Calculated properties

compound; system; method; remark; result
amorphous Ga-Zn oxide (Ga:Zn = 1:5); "O atom (bonded to 4 Zn; 3.60 Å from the defect) at an O vacancy holding one H (charge +1; as H on metal; the missing O was bonded to 1 Ga and 2 Zn; nearest metals Ga at 1.9 Å, Zn at 2.0 Å, Zn at 2.6 Å, Zn at 2.8 Å and Zn at 2.9 Å)"; DFT (r2SCAN); "such values missed their lab check; a learned potential made the glass; includes a lasting rearrangement of the glass; the sign means little, as η is near 1"; "NQCC C_Q for ¹⁷O 1.96 MHz; EFG asymmetry parameter η 0.97"
amorphous In-Zn-O with In:Zn = 1:1; "O atom (neighbours In at 1.97 Å (which has 5 O), In at 2.08 Å (6 O), In at 2.12 Å (6 O); 3.8 Å from the defect) at an O vacancy (charge +2; the missing O was bonded to 3 In and 1 Zn; nearest metals In at 2.1 Å, Zn at 2.5 Å, In at 2.6 Å, In at 2.6 Å and In at 3.5 Å)"; HSE06 on r2SCAN geometries; "such values missed their lab check; a learned potential made the glass; includes a lasting rearrangement of the glass"; "NQCC C_Q for ¹⁷O 6.73 MHz; EFG asymmetry parameter η 0.43"
amorphous InGaZnO4 (cooled at 270 K/ps); "O atom (bonded to 1 In and 3 Zn; 3.28 Å from the defect) at an O vacancy (charge +2; the missing O was bonded to 1 In, 1 Ga and 2 Zn; nearest metals In at 2.2 Å, Ga at 2.4 Å, Zn at 2.4 Å, Zn at 2.5 Å and In at 3.6 Å)"; HSE06 on r2SCAN geometries; "such values missed their lab check; a learned potential made the glass; the sign means little, as η is near 1"; NQCC C_Q for ¹⁷O 2.89 MHz
amorphous 1:1:2 indium-gallium-zinc oxide; O atom (bonded to 1 In and 2 Zn at 1.92 to 2.11 Å), sample 4, generated by quenching, no defect introduced; HSE06 on r2SCAN geometries; "such values missed their lab check; a learned potential made the glass"; NQCC C_Q for ¹⁷O -1.62 MHz
amorphous In-Zn-O with In:Zn = 1:3; "O atom (bonded to 1 In and 3 Zn; 3.05 Å from the defect) at an O vacancy (charge +2; the missing O was bonded to 1 In and 3 Zn; nearest metals Zn at 1.9 Å, In at 2.6 Å, Zn at 2.7 Å, Zn at 2.7 Å and Zn at 3.1 Å)"; HSE06 on r2SCAN geometries; "such values missed their lab check; a learned potential made the glass"; NQCC C_Q for ¹⁷O -2.10 MHz
amorphous In-Ga-Zn oxide (In:Ga:Zn = 2:1:2); O atom (bonded to 2 In and 1 Zn at 1.96 to 2.05 Å), defect-free, quenched sample 1; HSE06 on r2SCAN geometries; "such values missed their lab check; a learned potential made the glass"; NQCC C_Q for ¹⁷O -4.32 MHz
amorphous 1:1:4 indium-gallium-zinc oxide; "O atom (bonded to 1 Ga and 3 Zn; to 1 Ga and 2 Zn without the defect; 3.20 Å from the defect) at interstitial H (charge +1; as a hydroxyl; nearest metals Zn at 2.4 Å, Zn at 2.4 Å, Zn at 2.5 Å, Zn at 2.7 Å and Zn at 2.8 Å)"; HSE06 on r2SCAN geometries; "such values missed their lab check; a learned potential made the glass"; NQCC C_Q for ¹⁷O -3.57 MHz
amorphous 4:2:3 indium-gallium-zinc oxide; "O atom (bonded to 2 In and 1 Ga; 4.00 Å from the defect) at an O vacancy (charge +2; the missing O was bonded to 2 In, 1 Ga and 1 Zn; nearest metals Zn at 2.0 Å, In at 2.3 Å, In at 2.4 Å, Ga at 2.5 Å and Ga at 2.7 Å)"; HSE06 on r2SCAN geometries; "such values missed their lab check; a learned potential made the glass"; NQCC C_Q for ¹⁷O 6.71 MHz
amorphous 1:3:6 indium-gallium-zinc oxide; "O atom (bonded to 2 Ga and 1 Zn; 3.45 Å from the defect) at an O vacancy (charge +2; the missing O was bonded to 1 In and 2 Zn; nearest metals In at 2.3 Å, Zn at 2.6 Å, Zn at 2.9 Å, Zn at 2.9 Å and Zn at 3.1 Å)"; DFT (r2SCAN); "such values missed their lab check; a learned potential made the glass"; "NQCC C_Q for ¹⁷O 4.70 MHz; EFG asymmetry parameter η 0.87"
amorphous In-Zn-O with In:Zn = 1:5; "O atom (bonded to 4 Zn; to 5 Zn without the defect; 2.55 Å from the defect) at an O vacancy (charge +2; the missing O was bonded to 4 Zn; nearest metals Zn at 2.1 Å, Zn at 2.5 Å, Zn at 2.6 Å, Zn at 2.7 Å and Zn at 3.7 Å)"; LAK on r2SCAN geometries; "such values missed their lab check; a learned potential made the glass; includes a lasting rearrangement of the glass"; NQCC C_Q for ¹⁷O 3.86 MHz
amorphous In-Ga-O with In:Ga = 3:1; "O atom (bonded to 3 In and 1 Ga; 2.90 Å from the defect) at an O vacancy holding one H (charge +1; as H on metal; the missing O was bonded to 3 In and 1 Ga; nearest metals In at 2.1 Å, In at 2.4 Å, In at 2.5 Å, Ga at 3.2 Å and Ga at 3.4 Å)"; LAK on r2SCAN geometries; "such values missed their lab check; a learned potential made the glass; includes a lasting rearrangement of the glass"; NQCC C_Q for ¹⁷O -2.95 MHz
amorphous 2:1:1 indium-gallium-zinc oxide; O atom (bonded to 4 In at 2.07 to 2.63 Å), sample 5, generated by quenching, no defect introduced; HSE06 on r2SCAN geometries; "such values missed their lab check; a learned potential made the glass"; NQCC C_Q for ¹⁷O 2.80 MHz
amorphous 3:1:2 indium-gallium-zinc oxide; "O atom (bonded to 2 In and 1 Ga; to 2 In, 1 Ga and 1 Zn without the defect; 3.02 Å from the defect) at an O vacancy (charge +2; the missing O was bonded to 3 In and 1 Zn; nearest metals In at 2.4 Å, In at 2.4 Å, In at 2.4 Å, Zn at 2.9 Å and In at 3.2 Å)"; DFT (r2SCAN); "such values missed their lab check; a learned potential made the glass"; "NQCC C_Q for ¹⁷O -3.21 MHz; EFG asymmetry parameter η 0.76"
amorphous In-Ga-O with In:Ga = 1:5; "O atom (bonded to 1 In and 2 Ga; 3.33 Å from the defect) at an O vacancy (charge 0; the missing O was bonded to 1 In and 2 Ga; nearest metals In at 1.5 Å, Ga at 1.8 Å, Ga at 2.5 Å, Ga at 3.4 Å and Ga at 3.7 Å)"; LAK on r2SCAN geometries; "such values missed their lab check; a learned potential made the glass"; NQCC C_Q for ¹⁷O 5.04 MHz
amorphous 5:1:3 indium-gallium-zinc oxide; "O atom (bonded to 2 In and 1 Ga; 3.47 Å from the defect) at an O vacancy (charge 0; the missing O was bonded to 2 In, 1 Ga and 1 Zn; nearest metals In at 1.6 Å, In at 2.0 Å, Zn at 2.5 Å, Ga at 2.8 Å and Zn at 3.6 Å)"; DFT (r2SCAN); "such values missed their lab check; a learned potential made the glass"; "NQCC C_Q for ¹⁷O 5.19 MHz; EFG asymmetry parameter η 0.54"
amorphous In-Ga-Zn oxide (In:Ga:Zn = 4:1:1); "O atom (bonded to 2 In and 2 Zn; 2.26 Å from the defect) at interstitial H (charge -1; as a hydroxyl; nearest metals Ga at 2.5 Å, Zn at 2.7 Å, In at 2.7 Å, Zn at 3.1 Å and In at 3.2 Å)"; DFT (r2SCAN); "such values missed their lab check; a learned potential made the glass; it may ionize in a larger cell; metals trap two of the electrons, and in HSE06 such forms are almost never as stable as charge +1"; "NQCC C_Q for ¹⁷O -1.71 MHz; EFG asymmetry parameter η 0.03"
amorphous Ga-Zn-O with Ga:Zn = 5:1; "O atom (bonded to 3 Ga; 2.92 Å from the defect) at an O vacancy holding one H (charge +1; as H on metal; the missing O was bonded to 3 Ga; nearest metals Ga at 1.8 Å, Ga at 2.2 Å, Ga at 2.4 Å, Ga at 3.3 Å and Ga at 3.5 Å)"; HSE06 on r2SCAN geometries; "such values missed their lab check; a learned potential made the glass"; NQCC C_Q for ¹⁷O 5.17 MHz
amorphous In-Zn oxide (In:Zn = 1:2); O atom (bonded to 1 In and 3 Zn at 1.94 to 2.12 Å) (the highest in coupling of 3 such), defect-free, quenched sample 1; r2SCAN with semicore states; "such values missed their lab check; a learned potential made the glass"; NQCC C_Q for ¹⁷O 1.72 MHz
amorphous 5:1:6 indium-gallium-zinc oxide; "O atom (bonded to 2 In, 1 Ga and 1 Zn; 2.85 Å from the defect) at an O vacancy holding two H (charge +2; as one H on metal and a hydroxyl; the missing O was bonded to 3 In; nearest metals In at 2.0 Å, In at 2.3 Å, In at 2.6 Å, In at 2.9 Å and In at 3.3 Å)"; DFT (r2SCAN); "such values missed their lab check; a learned potential made the glass"; "NQCC C_Q for ¹⁷O -2.83 MHz; EFG asymmetry parameter η 0.72"
amorphous Ga-Zn oxide (Ga:Zn = 2:1); O atom (bonded to 2 Ga and 1 Zn at 1.83 to 1.93 Å), defect-free, quenched sample 2; r2SCAN with semicore states; "such values missed their lab check; a learned potential made the glass"; NQCC C_Q for ¹⁷O 4.60 MHz
amorphous In-Ga-Zn oxide (In:Ga:Zn = 1:2:1); "O atom (bonded to 2 Ga and 1 Zn; 3.95 Å from the defect) at interstitial H (charge -1; as a hydroxyl; nearest metals Ga at 2.4 Å, Zn at 2.5 Å, Zn at 2.5 Å, In at 2.6 Å and Ga at 2.8 Å)"; HSE06 on r2SCAN geometries; "such values missed their lab check; a learned potential made the glass; metals trap two of the electrons, and in HSE06 such forms are almost never as stable as charge +1"; NQCC C_Q for ¹⁷O 5.64 MHz
amorphous 1:3:2 indium-gallium-zinc oxide; "O atom (bonded to 2 Ga and 1 Zn; 3.59 Å from the defect) at interstitial H (charge -1; as a hydroxyl; nearest metals Zn at 2.4 Å, Zn at 2.5 Å, Ga at 2.5 Å, Zn at 2.8 Å and In at 3.1 Å)"; LAK on r2SCAN geometries; "such values missed their lab check; a learned potential made the glass; metals trap two of the electrons, and in HSE06 such forms are almost never as stable as charge +1; includes a lasting rearrangement of the glass"; NQCC C_Q for ¹⁷O 4.40 MHz
amorphous In-Zn-O with In:Zn = 2:1; "O atom (bonded to 3 In and 1 Zn; 3.53 Å from the defect) at interstitial H (charge +1; as a hydroxyl; nearest metals Zn at 2.3 Å, In at 2.6 Å, In at 2.6 Å, Zn at 2.6 Å and In at 2.9 Å)"; DFT (r2SCAN); "such values missed their lab check; a learned potential made the glass"; "NQCC C_Q for ¹⁷O 2.44 MHz; EFG asymmetry parameter η 0.51"
amorphous Ga-Zn-O with Ga:Zn = 1:2; "O atom (bonded to 3 Zn; 2.95 Å from the defect) at interstitial H (charge -1; as a hydroxyl; nearest metals Zn at 2.4 Å, Ga at 2.4 Å, Zn at 2.4 Å, Zn at 2.7 Å and Zn at 2.7 Å)"; HSE06 on r2SCAN geometries; "such values missed their lab check; a learned potential made the glass; metals trap two of the electrons, and in HSE06 such forms are almost never as stable as charge +1"; NQCC C_Q for ¹⁷O 5.30 MHz